Simulation summary

Formula & Space group & Theory & Hole density of states mass [m_e] & Effective density of valence states at 300 K [per cm³] & Distance to the next valence band [eV] \\
\hline
LiAgGaBr5 & C2/c & r²SCAN+rVV10 & 6.0 & 3.7e+20 & 0.00 \\